Simulation summary

GGA-PBEsol predicts that LuWN3 in Pm has a formation energy of -1.0 eV per atom.
LDA gives ZnBAlS₄ in I4̄ a calculated band gap of 3.0 eV.